First-principles data

WSi$_2$ (tungsten disilicide) (I4/mmm), interstitial Mo ($\mathrm{Mo_{i}}$) diffusion | RPBE on r2SCAN geometries (remark: not checked against measurements; may not be converged with the cell's size) | solution energy at the highest saddle point, relative to bulk Mo: 9.02 eV